First-principles data

According to r2SCAN+rVV10, the silver palladium telluride AgPdTe4 (P2/m) has an average Ag Bader charge of 0.11 e, an average Pd Bader charge of -0.18 e and an average Te Bader charge of 0.02 e.